| crystal | system | method | remark | energy gained by binding 2 separate interstitial F atoms from 5.4 Å into a-In3GaZn2O8 (positive if bound), E_F at the top of the a-In3GaZn2O8 valence band [eV] | E_bind (>0 if bound) with respect to 2 separate F_i at 5.4 Å inside a-In3GaZn2O8, E_F at the a-In3GaZn2O8 mid-gap [eV] |
|---|---|---|---|---|---|
| an O vacancy with added 2 F near the interface of amorphous HfO2 on amorphous In3GaZn2O8 | 0.5 Å into the amorphous In3GaZn2O8 from interface 2 | hybrid DFT (HSE06) | one site in one model; the defect moves or rebonds away from this site; a lower structure may be missing; not checked against measurements | 2.74 | 2.74 |